First-principles data

According to r²SCAN on HSE06 geometries, Cr replacing Zn ($\mathrm{Cr_{Zn}}$) in O1 Zn1 (charge +1, spin 3/2, about Cs symmetry, nucleus: Zn with 4 O at 1.95 to 2.03 Å, 3.29 Å from the atom with the most spin, mean of 2 alike) (remark: the isotropic part lacks core polarization) has a ⁶⁷Zn Fermi contact parameter a of 3.72 MHz and a ⁶⁷Zn anisotropic hyperfine constant b (A∥ = a + 2b) of 0.20 MHz.
At the PBEsol on HSE06 geometries level, Zn replacing Al neighboring C replacing O ($\mathrm{Zn_{Al}}$–$\mathrm{C_{O}}$) in alpha-Al$_2$O$_3$ (charge +2, spin 1/2, about C1 symmetry, nucleus: Zn with 3 O at 1.85 to 2.13 Å and 1 C at 2.11 Å, part of the defect, 2.11 Å from the atom with the most spin) (remark: the isotropic part lacks core polarization) shows a ⁶⁷Zn Fermi contact parameter a of 53.3 MHz and a ⁶⁷Zn anisotropic hyperfine constant b (A∥ = a + 2b) of 5.15 MHz.